bare Ru(0001) versus methylated amorphous SiO2 (a model of SiOCH), with 2.8 Si-CH3 and 1.4 OH per nm², initial uptake of tricarbonyl(1,3-cyclohexadiene)ruthenium after the inhibitor aniline (100 Pa; a layer with a one-molecule gap in each cell wherever it stays), precursor at 10 Pa | transition-state theory on optB88-vdW//r2SCAN+rVV10 (no better than guessing on published processes) (remark: r2SCAN+rVV10 missed its lab check on sticking probabilities; first steps on ideal surfaces, not a film's selectivity; one patch of a glass that a learned potential made; the limits are for a further step that takes 1 s or no time; the slab may have a lower form; this approach missed its lab check on selectivity; uptake on Ru(0001) may be too high; uptake on SiOCH is rough) | lower limit of log10 of the uptake-rate ratio Ru(0001)/SiOCH at 150 °C: 11.7 | lower limit of log10 of the uptake-rate ratio Ru(0001)/SiOCH at 250 °C: 10.7 | lower limit of log10 of the uptake-rate ratio Ru(0001)/SiOCH at 350 °C: 10.0 | upper end of the range of log10(rate on Ru(0001) / rate on SiOCH) for uptake at 150 °C: 13.3 | upper end of the range of log10(rate on Ru(0001) / rate on SiOCH) for uptake at 250 °C: 12.6 | upper end of the range of log10(rate on Ru(0001) / rate on SiOCH) for uptake at 350 °C: 11.4